Simulation summary

NbSeSH (No. 160) (uniaxial [11$\bar{2}$0] strain of -3%) was studied in rVV10, where its theoretical E$_{g}$^dir equals 1.954 eV.